Calculated properties

Crystal	Space group	Case	Theory	Result
Gd4PtHg2Ga	Pmmm	-	DFT (PBEsol)	longest distance from Gd to its first shell of neighbours 3.632 Å
GdCoPbSi2	Aem2	-	DFT (PBEsol)	longest distance from Gd to its first shell of neighbours 3.513 Å
Gd2Co2B3C	P1	-	DFT (PBEsol)	longest distance from Gd to its first shell of neighbours 3.115 Å
Gd3NbO7	C222_1	under 10 GPa	DFT (PBEsol)	longest distance from Gd to its first shell of neighbours 2.540 Å; change in volume -6.269 %